Simulation summary

Calculations on HfK2Se6U2 (space group C2/m) with r2SCAN+rVV10 yield a distance between the nearest hafnium and selenium atoms of 2.71 Å, a distance between the nearest uranium and selenium atoms of 2.92 Å and a distance between the nearest potassium and selenium atoms of 3.25 Å.
With r2SCAN, we obtain for BiCa2Ge3Pt4 (space group P-4m2) a distance between the nearest platinum and germanium atoms of 2.40 Å, a distance between the nearest platinum and bismuth atoms of 2.74 Å and a distance between the nearest calcium and platinum atoms of 3.30 Å.